| Crystal | Space group | Case | Theory | Remark | Result |
|---|---|---|---|---|---|
| CuAu-ordered AlGaAs2 | P-4m2 | - | PBE | - | reciprocal of the direction-averaged inverse hole effective mass 0.161 m_e |
| trigonal NiMnCd2O4 | P3m1 | 1/1 SL | MACE-MPA-0 (machine-learned potential) | not the ground state | G_VRH 17.24 GPa; E_Hill 48.66 GPa; elastic tensor component C11 121.6 GPa; elastic tensor component C12 77.54 GPa; elastic tensor component C13 78.11 GPa; elastic tensor component C33 113.7 GPa |
| rhombohedral InScY2N4 | R-3m | 1/1 SL | LDA | - | reciprocal of the direction-averaged inverse hole effective mass 0.538 m_e |
| triclinic ZrHf3SiCN2 | P1 | 2/2 SL | PBE | - | DOS near EF (about ±0.4 eV) 0.304 states/eV per atom |
| tetragonal BiYO2Cl2 | P4mm | 1/1 SL | SevenNet-0 (machine-learned potential) | - | formation energy from the elements -2.23 eV per atom |
| hexagonal WMoHf2N4 | P-6m2 | 1/1 SL | PET-MAD-S 1.6 (machine-learned potential) | - | G_VRH 162.5 GPa; E_Hill 403.1 GPa; elastic tensor component C11 482.6 GPa; elastic tensor component C12 199.1 GPa; elastic tensor component C13 109.6 GPa; elastic tensor component C33 527.5 GPa |
| NbSe2 | - | freestanding sheet, 2L, θ = 180°, Se atop Nb | LDA | - | vacuum work function 5.80 eV |
| orthorhombic ZnCdSeTe | Pmm2 | - | PBEsol | - | cell volume per atom 27.8 Å³ per atom |